Calculated properties

- solid Er(bipy)(C6H9O2)3 (C6H9O2 has SMILES CCC(=O)C=C(C)[O-]), molecular crystal, space group P21/c, 4 formula units per primitive cell: rev-vdW-DF2 average length of the Er–O bonds 2.302 Å, average length of the Er–N bonds 2.544 Å, shortest intermolecular O···H distance 2.26 Å, shortest intermolecular C···H distance 2.61 Å, minimum intermolecular H–H distance 2.09 Å